| Compound | Case | Method | Remark | Result |
|---|---|---|---|---|
| uncoated AlN(10-10) substrate | ordered monolayer of the thiol C7H8S (R-SH → RS* + H*, R = benzyl, H* on a surface anion) | BEEF-vdW on rev-vdW-DF2 geometries | this kind of calculation missed its lab check | packing density with the lowest energy per molecule (out of 2.59, 3.24 and 4.32) 3.24 molecules/nm² |
| clean monoclinic ZrO2(001) | ordered monolayer of the amine C18H39N (R-NH2 → RNH2*, R = octadecyl) | optB88-vdW on rev-vdW-DF2 geometries | this kind of calculation missed its lab check; at one density or more, includes a rearrangement of the surface | packing density with the lowest energy per molecule (out of 2.48 and 3.73) 3.73 molecules/nm² |
| bare tetragonal SrTiO3(001), SrO-ended | ordered monolayer of the phosphonic acid C4H11O3P (R-PO(OH)2 → RPO3H* + H*, R = butyl, H* on a surface anion) | BEEF-vdW on rev-vdW-DF2 geometries | this kind of calculation missed its lab check; at one density or more, protons moved, so the layer isn't quite the equation's product; at one density or more, includes a rearrangement of the surface | packing density with the lowest energy per molecule (out of 2.2, 3.3 and 4.95) 2.20 molecules/nm² |
| clean Al(111) | ordered monolayer of the thiol C6HF5S (R-SH → RS* + ½ H2, R = pentafluorophenyl) | r2SCAN+rVV10 on rev-vdW-DF2 geometries | this kind of calculation missed its lab check | packing density with the lowest energy per molecule (out of 2.9, 3.63 and 4.15) 3.63 molecules/nm² |
| clean Ir(111) | ordered monolayer of the phosphonic acid C11H23O3P (R-PO(OH)2 → RPO3H* + ½ H2, R = undec-10-enyl) | rev-vdW-DF2 | this kind of calculation missed its lab check | packing density with the lowest energy per molecule (out of 3.93, 4.49 and 5.24) 3.93 molecules/nm² |
| bare CoSi2(111), ending in a Si-Co-Si trilayer | ordered monolayer of the phosphonic acid C6H7O3P (R-PO(OH)2 → RPO3H* + ½ H2, R = phenyl) | optB88-vdW on rev-vdW-DF2 geometries | this kind of calculation missed its lab check; at one density or more, a proton has passed between the heads, so the equation gives their average form; at one density or more, includes a rearrangement of the surface | packing density with the lowest energy per molecule (out of 3.28 and 4.1) 4.10 molecules/nm² |
| clean Ni(111) | ordered monolayer of the phosphonic acid C8H19O3P (R-PO(OH)2 → RPO3* + H2, R = octyl) | rev-vdW-DF2 | this kind of calculation missed its lab check | packing density with the lowest energy per molecule (out of 3.21, 3.85 and 4.81) 3.21 molecules/nm² |
| clean monoclinic HfO2(001) | ordered monolayer of the carboxylic acid C13H23F3O2 (R-COOH → RCOO* + H*, R = 12,12,12-trifluorododecyl, H* on a surface anion) | optB88-vdW on rev-vdW-DF2 geometries | this kind of calculation missed its lab check; at one density or more, includes a rearrangement of the surface | packing density with the lowest energy per molecule (out of 2.53 and 3.79) 2.53 molecules/nm² |